We ran PET-OMat-S (machine-learned potential) on V3Mo2Cr4 (P-3m1) and found that its V/N is 13.1 Å³ per atom.

When 211 MAX phase AlV2C (under biaxial strain of -0.8% in the (11-20) plane) is calculated with DFT (LDA), the DOS within ~0.2 eV of EF is 0.552 states/eV per atom.

We ran DFT (r2SCAN) on Pb2Sn2GeSTe4 (Imm2) (under biaxial strain of +1% in the (001) plane) and found that its V/N is 32.3 Å³ per atom.

When YSeH (P-6m2) is calculated with hybrid DFT (HSE06), the energy at which optical absorption first reaches 10 per micrometre is 3.753 eV, the reflectivity at 589 nm is 23.36 %, the optical constant n at 589 nm is 2.871, the extinction coefficient k at 589 nm is 0.000, the optical constant n at 193 nm is 2.516 and the extinction coefficient k at 193 nm is 2.320.